Computed values

crystal & case & method & remark & result \\
\hline
RuO3(OH) adsorbed on Ru(10-15) & - & rev-vdW-DF2 & - & net Bader charge of the adsorbate -1.91 e; ΔWF on adsorption, 1.35 nm² per adsorbate 0.31 eV; highest harmonic wavenumber of the adsorbate 3519 1/cm \\
Ti(OiPr)4 adsorbed on Mo(110), with half a layer of O in threefold hollows (2×1) & intact molecule, surface coverage 0.55 nm^-2 & r2SCAN+rVV10 & at best metastable, as a reacted form is lower in r2SCAN+rVV10 & net Bader charge of the adsorbate 0.08 e; Δφ upon adsorption -1.12 eV \\